First-principles data

1. CaCd2Cl6 (P-31m): r2SCAN, of the electrons alone, at long wavelengths real part of the refractive index 1.769, birefringence δ 0.039
2. Ge3S5 (Cmcm, orthorhombic): r2SCAN+rVV10 enthalpy of formation -0.33 eV per atom
3. CuWF8 (C2/c, monoclinic): r2SCAN+rVV10 maximum local moment m_max 0.77 Bohr magnetons, saturation magnetisation μ_0M_s 0.00 T, energy of the lowest non-ferromagnetic order relative to the ferromagnetic state -3 meV per magnetic atom
4. ZnTaN2 (P6_3mc, hexagonal): DFT-r2SCAN enthalpy of formation -0.70 eV per atom